[DFT-r2SCAN] TaC (space group Fm-3m), Ar trapped at a vacancy of Ta, Ar next to 6 C and 12 Ta, including the vacancy's formation, Ar taken from Ar gas, removed Ta referred to the pure element (remark: not checked against measurements): solution energy (without zero-point energy) = 11.53 eV, solution energy (with zero-point energy) = 11.59 eV
[optB86b-vdW on r2SCAN geometries] titanium(III) nitride (space group Fm-3m), tin at the nitrogen position, rich limits set by the pure elements or spontaneous vacancies, ignoring other compounds (remark: not checked against measurements): solution energy (Ti-rich, Sn from bulk Sn) = 8.34 eV, solution energy (N-rich, Sn from bulk Sn) = 10.86 eV
[DFT-r2SCAN] columbium carbide (space group Fm-3m), nickel at the carbon position (remark: not checked against measurements): solution energy (against bulk Ni and diamond) = 1.97 eV
[DFT-r2SCAN] rhodium monosilicide (space group Pnma), iron at the silicon position, rich limits set by the pure elements or spontaneous vacancies, ignoring other compounds (remark: not checked against measurements): solution energy (Rh-rich, Fe from bulk Fe) = 0.87 eV, solution energy (Si-rich, Fe from bulk Fe) = 2.57 eV
[RPBE on rescaled r2SCAN geometries] Ni2Al3 (space group P-3m1), sulfur interstitial, most stable site, S takes a site of Ni and pushes that atom out, S next to 7 Al, host Ni displaced off the lattice sites, S taken from H2S with release of H2 (remark: not checked against measurements; the lowest interstitial has a host atom off its site, which may take a high barrier to reach; in the undisturbed crystal it would dissolve less, bind to vacancies more strongly and perhaps move faster): solution energy (without zero-point energy) = 1.58 eV, solution energy (with zero-point energy from r2SCAN) = 1.49 eV
[RPBE on r2SCAN geometries] tungsten silicide (space group I4/mmm), zirconium at the silicon position, rich limits set by the pure elements or spontaneous vacancies, ignoring other compounds (remark: not checked against measurements; may not be converged with the cell's size): solution energy (W-rich, Zr from bulk Zr) = 1.74 eV, solution energy (Si-rich, Zr from bulk Zr) = 2.20 eV
[HSE06 on r2SCAN geometries] excess Co atom in non-crystalline TeO2, charge +1, Fermi level at mid-gap, mean over cells' lowest sites (remark: not checked against measurements; a learned potential made the glass; charge or spin leaves the guest in some cells): solution energy (against a free Co atom) = -4.04 eV
[r2SCAN+rVV10] amorphous phase of Y2Si2O7, one Ar atom, at one cell's lowest site, centred 2.52 Å from the nearest atom of the undisturbed glass, closest contact Ar to O 2.70 Å (remark: not checked against measurements; a learned potential made the glass): solution energy (from the free gas, negative if bound) = 0.43 eV, zero-point correction to the solution energy = 0.03 eV